Simulation summary

substrate-free ZrO2 film 8 cation layers thick, cut parallel to the (-111) plane of the monoclinic P21/c crystal, before adsorption by r2SCAN+rVV10 (remark: the same calculation in HSE06 missed its lab check; the k-mesh can miss a band edge) -> ionisation energy (from the bulk band edge, mean of both faces) 7.17 eV
wurtzite ZnO in P63mc, Ni on Zn's site, charge +1, spin 3/2, about C3v symmetry by HSE06 -> net spin on all the Ni atoms 2.12 electrons, net spin on all the O atoms 0.84 electrons, net spin on all the Zn atoms 0.04 electrons
Si0.5Ge0.5(100)-(2×1), with one H on each dimer atom, surface Si atom (bonded to Si and 2 Ge, and to Mo of the adsorbate; 0.1 Å below the adsorbate-free surface's top heavy atom) beside the adsorbed product of the step Si-H* + MoO2Cl2 → Si-MoO2Cl* + HCl, coverage 0.82 per nm² by PBEsol ΔSCF on r2SCAN+rVV10 geometries (remark: its lab check passed, but had no case like this; one random arrangement of the alloy; the product may have lower forms) -> core-level Si 2p3/2 binding energy (from the vacuum level of the adsorbate-free surface, calibrated to one measured line) 104.05 eV, core-level Si 2p3/2 binding-energy shift (relative to the substrate's own line) -0.03 eV
SiO2 on the polar faces of 4H-SiC (model 2), Si atom (bonded to 4 C at 1.85 to 1.88 Å; 1.8 Å from the defect's centre; 1.4 Å into the 4H-SiC from the interface at the C face (000-1) of 4H-SiC) at a C dangling bond (backed by three Si) (charge 0; spin moment 1 μB; 1.0 Å into the 4H-SiC from the interface at the C face (000-1) of 4H-SiC) in a stack by r2SCAN ΔSCF on HSE06 geometries (remark: atoms' shifts narrowly missed their lab check; one small model of the interface; the mean of any spin-split line; the frozen core made Si's shifts 12% too large in test molecules) -> core-level Si 2p binding-energy shift (relative to the same atom without the defect) -0.07 eV
5-layer stack of BN in Ab Ca Bc Ca Ac stacking, stacking notation starts at the bottom, capitals mark anions by HSE06 on r2SCAN+rVV10 geometries (remark: not checked against measurements) -> conduction band minimum relative to the vacuum above (at M) -1.004 eV, share of the conduction band minimum on layer 1 from the bottom 15 %, share of the conduction band minimum on layer 2 from the bottom 20 %, share of the conduction band minimum on layer 3 from the bottom 24 %, share of the conduction band minimum on layer 4 from the bottom 26 %, share of the conduction band minimum on layer 5 from the bottom 15 %
interstitial Ga in amorphous In2O3, net charge +3, Fermi energy at midgap, cell average over ground-state sites by DD-PBE0 on r2SCAN geometries (remark: not checked against measurements; a learned potential made the glass) -> solution energy (against a free Ga atom) -7.94 eV
elementary step Al(CH3)F2* + * → AlF2* + CH3* on W(110) by optB88-vdW//rev-vdW-DF2 (remark: the same calculation in rev-vdW-DF2 missed its lab check; no saddle, as the path falls straight to the products) -> energy of the proposed path's top above the adsorbed reactant 0.07 eV, energy of the proposed path's top relative to the gas-phase reactant -1.82 eV
β-Ga2O3, hydrogen hopping between interstitial positions, path: the lowest for long-range travel along one line, charge +1 by HSE06 (remark: not checked against measurements) -> migration barrier 0.38 eV, migration volume (positive if pressure raises the barrier) -2.8 Å³, slope of the migration barrier with tensile biaxial strain in the (001) plane 28 meV/%, slope of the migration barrier with tensile strain under uniaxial stress along [100] 17 meV/%
adsorbed CH3C(C)C(CH2)(CH3)O on Ru(0001) by optB88-vdW//rev-vdW-DF2 (remark: the same calculation in rev-vdW-DF2 missed its lab check) -> formation energy (against CH4(g), H2O(g) and H2(g)) 4.40 eV
H-covered Ge(110), reaction SnCl2(g) + H* → SnHCl2* (insertion in a surface bond) at a surface Ge atom, 1.36 nm² cell by HSE06-D3(BJ)//r2SCAN+rVV10 with a ωB97M-V cluster correction (remark: not checked against measurements) -> activation barrier (from the adsorbed state) 1.58 eV, transition-state energy (relative to the separated reactants) 0.90 eV, reverse barrier 1.64 eV
HCOOH adsorbed on β-Si3N4(0001) with 6.0 OH and 6.0 NH per nm², coverage 0.67 per nm², intact by RPBE-D3//r2SCAN+rVV10 (remark: not checked against measurements; the surface is metastable, as it has a lower form) -> adsorption energy (negative if bound) -0.55 eV
amorphous Al2O3 at a coverage of 7.2 OH/nm² after conversion of one O-H* site to O-Ru(CO)3(tmm·H)* by Ru(tmm)(CO)3 with no gaseous byproduct, reaction Ru(CO)3(tmm·H)* + H2 → Ru(CO)2(tmm·H)(H2)* + CO, 1.11 nm² supercell by r2SCAN+rVV10 (remark: one patch of a glass that a learned potential made; the precursor's own reaction is doubtful; the saddle covers only part of the step; the saddle may be that of another motion; the slab has a lower form) -> Ru-H distance at the transition state (a bond that the reaction forms) 2.88 Å, Ru-C distance at the transition state (a bond that the reaction breaks) 4.48 Å, lower bound on the transition state's imaginary frequency 144 cm-1, zero-point correction to the transition-state energy (relative to the separated reactants) 0.00 eV
TiN(001)/a-HfO2/TiN(001) MIM structure with 5.2 added oxygen atoms per nm², Hf atom (bonded to 5 O at 2.00 to 2.14 Å and 1 F at 2.06 Å; bonded to the added F; 3.1 Å into the amorphous HfO2 from the electrode's outer plane) at interstitial F (2.5 Å into the amorphous HfO2 from the electrode's outer plane) in a stack by r2SCAN (remark: one small model of the interface; the stack has a lower, rebuilt form; includes a wider rearrangement of the stack; atoms move off their sites) -> Bader charge of Hf (ground state) 2.72 e, gain of electrons on the atom with a core hole (in the bands within about 1 eV of the Fermi level) 0.12
amorphous SiO2 with 4.1 OH per 100 Å² of surface, reaction O-H* + RuCp2 → O-Ru(C5H5)* + CpH (RuCp2 = bis(cyclopentadienyl)ruthenium), 1.45 nm² supercell by rev-vdW-DF2//r2SCAN+rVV10 (remark: r2SCAN+rVV10 missed its lab check on barriers; one patch of a glass that a learned potential made; the reference surface relaxed to a lower form; the slab has a lower form) -> transition-state energy (relative to the separated reactants) 0.64 eV
amorphous In-Ga-Zn-O (In:Ga:Zn = 4:2:3), O atom (neighbours Ga at 1.82 Å (which has 4 O), Zn at 2.01 Å (5 O), In at 2.03 Å (5 O)), pristine structure from quench run 4 by LAK ΔSCF on r2SCAN geometries (remark: not checked against measurements; a learned potential made the glass) -> core-level O 1s binding-energy shift (relative to its element's mean in the defect-free film) 0.03 eV
the gas-phase reaction ZnHF → Zn + HF by transition-state theory on PBE0-D3(BJ) (remark: not checked against measurements) -> log10 of the high-pressure rate constant in s⁻¹ (200 °C) -15.8, log10 of the high-pressure rate constant in s⁻¹ (300 °C) -10.6, log10 of the high-pressure rate constant in s⁻¹ (400 °C) -6.9